Compound, Symmetry, Case, Method, Remark, Result
AuCoSe2, #38, -, GGA-PBEsol, doubtful, density of states N(E) averaged over approximately EF ± 0.4 eV 0.815 states/eV per atom; largest local magnetic moment (spin contribution) 1.673 μB
ScHO2, #36, -, r2SCAN+D3(BJ), doubtful, conduction-band effective mass 1.72 m_0
HfIn3N4, #221, -, MACE-MPA-0 (machine-learned potential), -, V/N 12.9 Å^3/atom
PbFCl-type BaFI, -, -0.75% uniaxial strain along [110], GGA-PBE, -, conduction-band effective mass 0.53 m_0